DFT results

crystal	symmetry	system	theory	remark	result
Mo((CH3)3CN)2(N(CH3)2)2 adsorbed on Mo(321) precovered with 7.8 O per nm²	-	1.67 nm² cell	RPBE//rev-vdW-DF2	the same calculation in rev-vdW-DF2 missed its lab check on clean surfaces; the layer rearranges into a higher form than its reference, and a lower one may exist; it may split as it lands	adsorption energy (negative if bound) 1.54 eV
reaction of SiF4 with CH3C(O)OH to form SiF3OC(CH3)(O) and HF in the gas phase	-	-	transition-state theory with Eckart tunneling on r²SCAN-D4//ωB97X-D3(BJ)	the same calculation in ωB97M-V missed its lab check on rates; part of the path wasn't followed, so the barrier may be higher	log10 of the rate constant in cm³ molecule⁻¹ s⁻¹ (100 °C, high-pressure limit) -18.6; log10 of the rate constant in cm³ molecule⁻¹ s⁻¹ (200 °C, high-pressure limit) -17.7; log10 of the rate constant in cm³ molecule⁻¹ s⁻¹ (300 °C, high-pressure limit) -17.0; log10 of the rate constant in cm³ molecule⁻¹ s⁻¹ (400 °C, high-pressure limit) -16.6
Ru-Al compound RuAl	Pm-3m, #221	free-standing 1.83 nm diameter [110] nanowire, 84 atoms per unit cell, composition Al42Ru42	PBEsol on rescaled r²SCAN geometries	this method missed its lab check on elements' work functions	work function 4.43 eV
Janus monolayer PbSnTe2 of SnS type with Sn–Te in the top sublayer and Pb–Te in the bottom sublayer	-	after relaxation of an initially polar structure	DFT-PBEsol	not checked against measurements; it has no polar well	valence band maximum relative to the vacuum above -4.331 eV; conduction band minimum relative to the vacuum above -3.528 eV
α-quartz GeO2	P3_121, #152	F substituting for O complexed with H at an interstitial site, charge +1, spin 1/2, about C1 symmetry, nucleus: O with 2 Ge at 1.76 Å, 1.76 Å from the atom with the most spin	DFT-HSE06	this charge is never the stable one	net p spin on the atom (in its PAW sphere) 0.092 electrons
o-Hf0.5Zr0.5O2 (Pca2₁, polar)	-	uniform switching with polar-spacer interchange, (011) film, ε_biax = +1%, one quasirandom Hf16Zr16O64 cell	DFT (LDA)	not checked against measurements	switching barrier 63.8 meV per formula unit; spontaneous polarization (half the charge switched along c) 54.7 μC/cm²
non-crystalline Ga-Zn oxide of metal composition Ga:Zn = 5:1	-	O atom (bonded to 2 Ga and 1 Zn; to 3 Ga and 1 Zn without the defect; 2.38 Å from the defect) at an O vacancy (charge +2; the missing O was bonded to 3 Ga; nearest metals Ga at 2.2 Å, Ga at 2.4 Å, Ga at 2.5 Å, Ga at 2.5 Å and Ga at 2.8 Å)	HSE06 on r²SCAN geometries	such values missed their lab check; a learned potential made the glass; includes a lasting rearrangement of the glass; the sign means little, as η is near 1	quadrupole coupling C_Q of ¹⁷O -5.04 MHz
a-SiO2 with OH coverage of 4.1 nm⁻²	-	C atom (in a molecule with no bond to the surface; bonded to 3 H and C; one of 2 alike) of intact adsorbed HNEt2, at a coverage of 0.69/nm²	r²SCAN ΔSCF on r²SCAN+rVV10 geometries	not checked against measurements; one small patch, and a learned potential made the glass; the surface is metastable, as it has a lower form; at best metastable, as a reacted form is lower	core-level C 1s binding-energy shift (relative to C bonded to 3 H and C in gaseous HNEt2) -0.46 eV; initial-state part of the C 1s shift (relative to C bonded to 3 H and C in gaseous HNEt2) 0.41 eV; final-state (screening) part of the C 1s shift (relative to C bonded to 3 H and C in gaseous HNEt2) -0.87 eV
adsorbate-free wurtzite-type ZnO(10-10)	-	surface Zn atom (bonded to 3 O, and to N of the adsorbate; level with the adsorbate-free surface's top heavy atom; one of 2 alike) beside the adsorbed product of the step ZrCp(NMe2)3 → Zr(C5H5)(NMe2)2* + NMe2*, at a coverage of 0.75/nm²	r²SCAN+rVV10	the product may have lower forms	shortest bond length Zn-O 1.90 Å; longest bond length Zn-O 2.15 Å; bond length Zn-N (to the adsorbate) 2.02 Å
short-circuited TiN(111)/Hf0.5Zr0.5O2(001)/TiN(111) capacitor with a polar Pca2_1 film and Ti-terminated electrodes	-	8 cation planes thick, ordered alloy, rock-salt TiN strained to fit the film, abrupt single-domain model, polarization counted from cubic fluorite, with 1 O added for each outermost cation at its top interface, polarized toward the top interface	r²SCAN+rVV10	not checked against measurements; a band edge is near the Fermi level in r2SCAN+rVV10, so carriers may spill into the film; electrons in the film probably pin an interface's barrier; the reference film became distorted at an interface	shift of the top interface's electron barrier from the stoichiometric interface's -0.10 eV
COOH adsorbed on the Ir(211) surface with 1.6 preadsorbed EtCp ligands per nm²	-	A = 1.82 nm²	optB88-vdW//rev-vdW-DF2	the same calculation in rev-vdW-DF2 missed its lab check on clean surfaces; the clean surface's cell may differ in width	change in adsorption energy from the clean surface (positive if weaker) -0.02 eV
the gas-phase protolysis TaBr5 + CH3SH → Ta(CH3S)Br4 + HBr	-	-	ωB97X-D3(BJ)	-	Ta-S distance (new bond in the first product) 2.33 Å; Ta-S Mayer bond order (new bond in the first product) 1.34; Hirshfeld charge on the Ta in the first product 0.46 e; H-Br distance (new bond in the second product) 1.42 Å; H-Br Mayer bond order (new bond in the second product) 0.99
beta-Si3N4	P6_3/m, #176	Ge substituting for Si complexed with P substituting for Si, μ_tot(q = -1) = 0 μB, μ_tot(q = -2) = 1 μB, q = -2 in a metastable atomic configuration	HISS	it has rearranged away from the named sites; one charge is never the lowest (negative U); such values missed their lab check	vertical photoionization energy (electron release from charge -2) 2.14 eV; vertical emission energy if radiative (hole capture at charge -2) 4.49 eV
(-111)-oriented monoclinic HfO2 after surface hydroxylation (2.3 × 10¹⁴ terminal and 2.3 × 10¹⁴ bridging OH groups/cm²)	-	C atom (bonded to 3 H and O; C-O 1.43 Å; one of 3 alike) of intact adsorbed Ti(OMe)4, at a coverage of 0.76/nm²	r²SCAN ΔSCF on r²SCAN+rVV10 geometries	not checked against measurements; a bond of the surface opens	core-level C 1s binding-energy shift (relative to C bonded to 3 H and O in gaseous Ti(OMe)4) -0.12 eV; initial-state part of the C 1s shift (relative to C bonded to 3 H and O in gaseous Ti(OMe)4) 1.02 eV; final-state (screening) part of the C 1s shift (relative to C bonded to 3 H and O in gaseous Ti(OMe)4) -1.14 eV
reaction Ni(CH2CHCH2)(Cp)* → Ni(Cp)* + CH2CHCH2* on Si-terminated NiSi2(111) precovered with 5.2 CH2CHCH2 per nm²	-	A = 1.15 nm²	harmonic transition-state theory on rev-vdW-DF2	this method missed its lab check on clean surfaces' barriers; the surface itself rearranges; the layer rearranges into a lower form than its reference; the barrier may be too high, as the path starts above the reactants' lowest state; counts from the reactant's rearranged layer; the top may be too high, as its layer is in a higher form than the reactant's; the search may have missed a lower arrangement of the layer; the path may rise further; a lower path may have been missed; only an estimate, as no saddle converged; may be too fast, as any rise to the separated fragments isn't counted	log10 of the forward rate constant in s⁻¹ (200 °C) -28.5; log10 of the forward rate constant in s⁻¹ (300 °C) -21.5; log10 of the forward rate constant in s⁻¹ (400 °C) -16.7
GaN(0001), with three Cl for every four top Ga atoms	-	reaction Ga(SCH3)* + Cl* + CH3SH(g) → Ga(SCH3)2* + HCl(g) at a top Ga atom (originally bonded to 3 N and 2 Cl), 1.05 nm² cell	RPBE//r²SCAN+rVV10	not checked against measurements; a state may be metastable; the polar slab has an unscreened field	reaction energy of the ligand's uptake 0.42 eV